First-principles data

According to HSE06, Al3ZnMg3Ge2 in No. 189 has a density of states within about 0.2 eV of the Fermi level of 0.196 states/eV per atom.
At the LDA level, the (010) surface of TiSi in Cmcm (4.7 Å film) shows a density of states within about 0.2 eV of the Fermi level of 0.631 states/eV per atom.